| Compound | Space group | Theory | Remark | Result |
|---|---|---|---|---|
| MgSnS2 | P6_3mc | TASK | - | hole mass (harmonic mean over directions) 0.868 m_e |
| SnPbSi2O8 | C2/m | v2-sregTM | - | hole mass (harmonic mean over directions) 1.456 m_e |
| Na4Br3I | Pm-3m | DFT-PBEsol | - | hole mass (harmonic mean over directions) 0.875 m_e; shear modulus (Hill average) 10.95 GPa; Young's modulus (Hill average) 27.77 GPa; elastic constant C11 42.34 GPa; elastic constant C12 8.73 GPa; elastic constant C44 8.17 GPa |
| SnC7 | P-43m | DFT-PBEsol | - | hole mass (harmonic mean over directions) 0.371 m_e; shear modulus (Hill average) 204.3 GPa; Young's modulus (Hill average) 494.1 GPa; highest zone-centre vibration of the computed cell 1166 cm⁻¹; energy of mixing from C and Sn in the Fd-3m structure 1306 meV/atom; Poisson's ratio (Hill average) 0.209 |
| Na2Cd2SSe2 | C2/m | DFT-PBEsol | - | hole mass (harmonic mean over directions) 0.461 m_e; shear modulus (Hill average) 11.62 GPa; Young's modulus (Hill average) 30.28 GPa; Poisson's ratio (Hill average) 0.303; longitudinal speed of sound in a polycrystal 3.140 km/s |
| Cs2CdZn2O4 | C2/m | DFT-PBEsol | doubtful | hole mass (harmonic mean over directions) 1.873 m_e |
| HgMg4Se4Te | Imm2 | LAK | doubtful | hole mass (harmonic mean over directions) 0.565 m_e |
| defect chalcopyrite magnesium gallium selenide | - | WC | - | hole mass (harmonic mean over directions) 0.422 m_e |
| Mg4HfSnO8 | F-43m | revTPSS | doubtful | hole mass (harmonic mean over directions) 0.983 m_e |
| PbCd2SSe2 | P3m1 | DFT (r2SCAN) | - | hole mass (harmonic mean over directions) 0.461 m_e |
| Ba3SeTe2 | Immm | vdW-DF3-opt2 | - | hole mass (harmonic mean over directions) 0.410 m_e |
| LiLa2AgO2Se2 | P-4m2 | DFT-PBEsol | - | hole mass (harmonic mean over directions) 0.499 m_e; shear modulus (Hill average) 37.88 GPa; Young's modulus (Hill average) 96.57 GPa; elastic constant C11 145.4 GPa; elastic constant C12 44.97 GPa |
| YScN2 | P3m1 | r²SCAN+SOC | - | hole mass (harmonic mean over directions) 0.397 m_e |
| PbLa2TiO6 | P2_1/c | PBEsol+U | - | hole mass (harmonic mean over directions) 0.932 m_e |
| Au2AlBSe4 | I-4 | AM05 | doubtful | hole mass (harmonic mean over directions) 0.711 m_e |
| magnesium scandium selenide | R-3m | vdW-DF3-opt2 | - | hole mass (harmonic mean over directions) 1.308 m_e |
| BiSbTe2S | P2/m | r²SCAN+D4 | - | hole mass (harmonic mean over directions) 0.159 m_e |
| Ba4SrAu2S4O4 | Immm | DFT-PBEsol | doubtful | hole mass (harmonic mean over directions) 0.730 m_e |
| NiMoF6 | R-3 | DFT (r2SCAN) | - | hole mass (harmonic mean over directions) 4.930 m_e; largest spin moment on one atom 1.732 μB |
| ordered BeZn2S2.5Se0.5 | P3m1 | DFT-PBEsol | - | hole mass (harmonic mean over directions) 0.410 m_e; shear modulus (Hill average) 38.14 GPa; Young's modulus (Hill average) 98.74 GPa; elastic constant C11 129.2 GPa; elastic constant C12 56.32 GPa |
| Ca2SeH2 | P-3m1 | r²SCAN+D4 | - | hole mass (harmonic mean over directions) 0.486 m_e |
| ordered PbSe0.8Te0.2 | R-3m | OFR2 | doubtful | hole mass (harmonic mean over directions) 0.142 m_e |
| Rb2TeBr4I2 | C2/m | DFT-PBEsol | - | hole mass (harmonic mean over directions) 1.013 m_e |
| ZrGeS3Se | Cmc2_1 | DFT (LDA) | - | hole mass (harmonic mean over directions) 0.454 m_e |
| Ca2ScAgO4 | P4/mmm | DFT (r2SCAN) | doubtful | hole mass (harmonic mean over directions) 0.986 m_e |
| vacancy-ordered double perovskite rubidium hexabromotellurate | - | PBEsol+D3(BJ) | - | hole mass (harmonic mean over directions) 1.088 m_e |
| Ba2AuP | Fm-3m | DFT-PBEsol | - | hole mass (harmonic mean over directions) 0.214 m_e; shear modulus (Hill average) 24.92 GPa; Young's modulus (Hill average) 62.82 GPa; elastic constant C11 83.76 GPa; elastic constant C12 23.64 GPa |
| CaIn2PbBr6 | R3 | HLE17 | - | hole mass (harmonic mean over directions) 3.202 m_e |
| ordered AuIn0.5Ga0.5Te2 | P1 | TM | doubtful: the gap is so narrow that the bands may be inverted | hole mass (harmonic mean over directions) 0.682 m_e |
| ordered KNa0.5Li0.5Te0.75Se0.25 | Fmm2 | AK13 | doubtful | hole mass (harmonic mean over directions) 1.705 m_e |
| Mg2BeHg3Se3Te3 | Cm | TASK | - | hole mass (harmonic mean over directions) 0.273 m_e |
| thallium lead iodide | I4/mcm | DFT (r2SCAN) | - | hole mass (harmonic mean over directions) 0.241 m_e |